Calculated properties

When layered hexagonal phase of GaN with a lutetium cation fraction of 33.3%, constrained to stay flat (clamped to the wurtzite phase's (0001) plane at 0% biaxial strain, one quasi-random Ga32Lu16N48 cell) is calculated with r2SCAN+rVV10 (remark: not checked against measurements), the energy relative to the wurtzite film is 342.5 meV per formula unit.

We ran DFT-PBEsol on layered hexagonal phase of ZnO with a beryllium cation fraction of 8.33%, constrained to stay flat (clamped to the wurtzite phase's (0001) plane at -2% biaxial strain, one quasi-random Zn44Be4O48 cell) (remark: not checked against measurements) and found that its energy relative to the wurtzite film is 309.1 meV per formula unit.

We ran DFT-PBEsol on layered hexagonal Al0.75Sc0.25N kept flat, O substituting on 6.25% of the anion sites, with vacancies on 2.08% of the cation sites compensating (clamped to the wurtzite phase's (0001) plane at -2% biaxial strain, one quasi-random Al35Sc12N45O3 cell) (remark: not checked against measurements) and found that its energy relative to the wurtzite film is 382.3 meV per formula unit.

When magnesium and hafnium co-doped AlN, hexagonal BN-like polymorph with planarity enforced, 16.7% and 16.7% of cation sites respectively (clamped to the wurtzite phase's (0001) plane at 0% biaxial strain, one quasi-random Al32Mg8Hf8N48 cell) is calculated with DFT (r2SCAN) (remark: not checked against measurements), the energy relative to the wurtzite film is 262.9 meV per formula unit.

When layered hexagonal (held flat) AlN with Zn on 16.7% of the cation sites and Ti on 16.7% of the cation sites (clamped to the wurtzite phase's (0001) plane at -3% biaxial strain, one quasi-random Al32Zn8Ti8N48 cell) is calculated with DFT (LDA) (remark: not checked against measurements), the energy relative to the wurtzite film is 542.5 meV per formula unit.

We ran DFT (LDA) on layered hexagonal phase of ZnO with a cadmium cation fraction of 25%, constrained to stay flat (clamped to the wurtzite phase's (0001) plane at +3% biaxial strain, one quasi-random Zn36Cd12O48 cell) (remark: not checked against measurements) and found that its energy relative to the wurtzite film is 112.6 meV per formula unit.

When calcium and titanium co-doped GaN, hexagonal BN-like polymorph with planarity enforced, 8.33% and 8.33% of cation sites respectively (clamped to the wurtzite phase's (0001) plane at +2% biaxial strain, one quasi-random Ga40Ca4Ti4N48 cell) is calculated with DFT-PBEsol (remark: not checked against measurements), the energy relative to the wurtzite film is 334.8 meV per formula unit.

When layered hexagonal (held flat) GaN with Mg on 8.33% of the cation sites and Hf on 8.33% of the cation sites (clamped to the wurtzite phase's (0001) plane at -2% biaxial strain, one quasi-random Ga40Mg4Hf4N48 cell) is calculated with DFT-PBEsol (remark: not checked against measurements), the energy relative to the wurtzite film is 523.7 meV per formula unit.

When zinc and hafnium co-doped GaN, hexagonal BN-like polymorph with planarity enforced, 16.7% and 16.7% of cation sites respectively (clamped to the wurtzite phase's (0001) plane at -2% biaxial strain, one quasi-random Ga32Zn8Hf8N48 cell) is calculated with DFT (r2SCAN) (remark: not checked against measurements), the energy relative to the wurtzite film is 463.5 meV per formula unit.

When zinc and titanium co-doped GaN, hexagonal BN-like polymorph with planarity enforced, 16.7% and 16.7% of cation sites respectively (clamped to the wurtzite phase's (0001) plane at +2% biaxial strain, one quasi-random Ga32Zn8Ti8N48 cell) is calculated with r2SCAN+rVV10 (remark: not checked against measurements), the energy relative to the wurtzite film is 311.2 meV per formula unit.

When layered hexagonal (held flat) GaN with Mg on 16.7% of the cation sites and Zr on 16.7% of the cation sites (clamped to the wurtzite phase's (0001) plane at 0% biaxial strain, one quasi-random Ga32Mg8Zr8N48 cell) is calculated with DFT-PBEsol (remark: not checked against measurements), the energy relative to the wurtzite film is 314.1 meV per formula unit.

We ran DFT-PBEsol on calcium and zirconium co-doped GaN, hexagonal BN-like polymorph with planarity enforced, 8.33% and 8.33% of cation sites respectively (clamped to the wurtzite phase's (0001) plane at -2% biaxial strain, one quasi-random Ga40Ca4Zr4N48 cell) (remark: not checked against measurements) and found that its energy relative to the wurtzite film is 501.3 meV per formula unit.

We ran DFT (r2SCAN) on zinc and silicon co-doped GaN, hexagonal BN-like polymorph with planarity enforced, 16.7% and 16.7% of cation sites respectively (clamped to the wurtzite phase's (0001) plane at +2% biaxial strain, one quasi-random Ga32Zn8Si8N48 cell) (remark: not checked against measurements) and found that its energy relative to the wurtzite film is 480.1 meV per formula unit.

When zinc and zirconium co-doped AlN, hexagonal BN-like polymorph with planarity enforced, 8.33% and 8.33% of cation sites respectively (clamped to the wurtzite phase's (0001) plane at +2% biaxial strain, one quasi-random Al40Zn4Zr4N48 cell) is calculated with HSE06 on r2SCAN+rVV10 geometries (remark: not checked against measurements), the energy relative to the wurtzite film is 227.6 meV per formula unit.

We ran DFT-PBEsol on layered hexagonal phase of GaN with an indium cation fraction of 8.33%, constrained to stay flat (clamped to the wurtzite phase's (0001) plane at +3% biaxial strain, one quasi-random Ga44In4N48 cell) (remark: not checked against measurements) and found that its energy relative to the wurtzite film is 407.5 meV per formula unit.

When layered hexagonal (held flat) ZnO with Cd on 8.33% of the cation sites (clamped to the wurtzite phase's (0001) plane at +1% biaxial strain, one quasi-random Zn44Cd4O48 cell) is calculated with DFT (LDA) (remark: not checked against measurements), the energy relative to the wurtzite film is 209.5 meV per formula unit.